First-principles data

formula; space group; system; theory; remark; result
Ta8Al; I4/mmm, #139; +1% (001) biaxial strain; EAM (force field); -; "total energy per atom referenced to zero strain 2.221 meV atom⁻¹; mean biaxial stress (tension positive) 1.964 GPa"
ZrInAl2; I-4m2, #119; -; rev-vdW-DF2; -; cell volume per atom 19.2 Å³ per atom
CaFeRuGe2; I-4m2, #119; -; HSE; -; total magnetic moment per atom 0.55 μ_B/atom
Mo3WSSe7; Pm, #6; -; mTASK; -; calculated E_gap 1.12 eV
ZrTiMoPd; F-43m, #216; same cell size and shape as ZrTiMoCu; rev-vdW-DF2; -; calculated E_gap 0.00 eV
BaHOBr; P3m1, #156; -; HSE; -; calculated E_gap 5.39 eV
RbNa2H2F; I4/mmm; -; TM; -; directional harmonic mean hole mass ⟨1/mh*⟩⁻¹ 1.653 m0
IrRuCu2Al4; Cmm2, #35; -; PET-OMat-S (machine-learned potential); -; softest optical mode frequency at q = 0 (negative if unstable) 110.2 cm-1
Ca3Pb6BiSb2; C2/m, #12; same cell size and shape as Ca3In6BiSb2; TM; -; DOS within ~0.4 eV of EF 0.469 states/eV per atom
Y2O2S; P63/mmc; -; r²SCAN; -; "softest optical mode frequency at q = 0 (negative if unstable) 73.36 cm-1; κl,avg (300 K) 14.98 W/(m K); 300 K lattice thermal conductivity (LTC) transverse to the c axis 16.82 W/(m K); c-axis lattice thermal conductivity at 300 K 11.29 W/(m K); orientation-averaged phonon thermal conductivity at 300 K for isotopically pure material 15.05 W/(m K)"
MnFeB2; Amm2, #38; -; optB88-vdW; doubtful: it includes the strain energy of another functional's geometry; ΔEf -0.43 eV atom⁻¹
In5GaAs2Bi4; C2; -; vdW-DF2; -; ΔEf -0.08 eV atom⁻¹